DFT results

Compound & Space group & System & Theory & CBM effective mass [m₀] & experimental value \\
\hline
Al$_{2}$Ga$_{2}$SbPAs$_{2}$ & Ama2, orthorhombic & - & DFT (PBEsol) & 0.14 & - \\
zinc-blende ZnO & - & sheared by +5.4% between the [001] and [110] axes & DFT (PBE) & 0.13 & unstrained ZnO (P63mc): electron mass 0.28 m_e (density-of-states) \\